Crystal; Space group; Theory; Electric field gradient Vzz at Ca [×10²¹ V/m²]; Electric field gradient asymmetry η at the calcium nucleus; abs(CQ) for Ca [MHz]; Highest NQR transition frequency for Ca [MHz]
Ag5Pd6Ca; No. 71; DFT-r2SCAN; -0.24; 0.86; 0.239; 0.047